DFT results

When an O atom (bonded to 1 In and 3 Ga; to 3 Ga without the defect; 2.63 Å from the defect) at an O vacancy (charge +2; the missing O was bonded to 2 In and 2 Ga; nearest metals Ga at 2.0 Å, Ga at 2.3 Å, In at 2.5 Å, In at 2.5 Å and Ga at 3.0 Å) in a-InGaZnO4 (cooling rate 3 K/ps) is calculated with HSE06 on r2SCAN geometries (remark: such values missed their lab check; a learned potential made the glass), the ¹⁷O quadrupole coupling constant (C_Q) is 1.90 MHz.